How well do first-principles methods describe C14 CeOs2 (P63/mmc)?

Superconducting temperature: calculated: PBEsol + spin-orbit coupling, by Allen and Dynes formula 1.8 K; PBEsol + spin-orbit coupling, by McMillan's formula 1.8 K; PBEsol + spin-orbit coupling 1.6 K | expt.: 1.1 K (C14, ac susceptibility)
Band gap: calculated: PBE 0.00 eV; HSE12s 0.00 eV; HSE06 0.00 eV; r²SCAN 0.00 eV; PBEsol 0.00 eV | expt.: 0 eV (C14 (MgZn2 type), a metal, no gap)